Computed values

splitting of SiH3SiH2* into SiH3* and SiH2* on the silicon-terminated (110) face of Mo3Si already carrying 4.4 adsorbed chlorine atoms per square nanometer, lateral cell area: 1.35 nm² by harmonic transition-state theory on r2SCAN+rVV10//rev-vdW-DF2 (remark: the same calculation in rev-vdW-DF2 missed its lab check on clean surfaces' barriers) -> log10 of the site-normalized backward rate constant in s⁻¹ at unit coverages, 300 °C 4.3
reaction ScBr* + H* → Sc* + HBr* on Sc/Si-terminated ScSi(010) (axes c < a < b) by harmonic transition-state theory on rev-vdW-DF2 (remark: this method missed its lab check on barriers; the path's real top is probably higher; only an estimate, as no saddle converged) -> log10 of the site-normalized backward rate constant in s⁻¹ at unit coverages, 300 °C 13.1
reaction Pt(MeCp)(CH3)3* → Pt(cyclo[C(CH2)CHCHCHCH])(CH3)3* + H* on Pt(111) by harmonic transition-state theory on rev-vdW-DF2 (remark: this method missed its lab check on barriers; an adsorbate's ring lies on the surface, and has nearly left its metal) -> log10 of the site-normalized backward rate constant in s⁻¹ at unit coverages, 300 °C -3.5
HCHO(ads) → CH2(ads) + O(ads) on Ru(0001) at an O precoverage of 11.8 nm⁻², lateral cell area: 1.02 nm² by harmonic transition-state theory on RPBE//rev-vdW-DF2 (remark: the barrier may be too high, as the path starts above the reactants' lowest state; the layer rearranges into a higher form than its reference, and a lower one may exist) -> log10 of the site-normalized backward rate constant in s⁻¹ at unit coverages, 300 °C 0.6, log10(reaction probability per collision from the gas) at 300 °C, site blocking by the layer ignored -21.2